Simulation summary

crystal & space group & system & method & remark & result \\
\hline
ordered In$_{0.5}$Al$_{0.5}$ & R$\bar{3}$m, rhombohedral & - & RPBE & - & mean atomic volume 23 Å^3/atom \\
SrMn5As3 & Cmcm & - & DFT-PBE & - & max. atomic spin moment m$_{s}$ 2.290 μB \\
SrMgO$_{2}$ & Pnma, orthorhombic & - & DFT-PBE & doubtful: it includes the strain energy of another functional's geometry & formation energy per atom -2.7 eV atom⁻¹ \\
CoRuAl & F$\bar{4}$3m, cubic & - & SevenNet-l3i5 (machine-learned potential) & - & Hill-averaged shear modulus G$_{H}$ 23.50 GPa; E$_{Hill}$ 67.47 GPa; C$_{11}$ 210.0 GPa; C$_{12}$ 156.9 GPa; C$_{44}$ 21.65 GPa; Voigt-Reuss-Hill Poisson ratio ν$_{VRH}$ 0.436 \\
Mg5ZnO6 & C2/m & -2.4% uniaxial strain along [100] & rigid-ion Morse (force field) & - & mean atomic volume 9 Å^3/atom \\
BaSrZr2O6 & Cmcm & +0.8% biaxial strain in the (001) plane & DFT-r2SCAN & - & computed lowest direct bandgap 3.963 eV \\
Co2HfSi2 & I4/mmm & at 4 GPa & DFT-PBEsol & - & mean atomic volume 13 Å^3/atom \\
HfCoNi$_{2}$Si$_{4}$ & Pm, monoclinic & at 5 GPa & DFT-PBEsol & - & mean atomic volume 12 Å^3/atom \\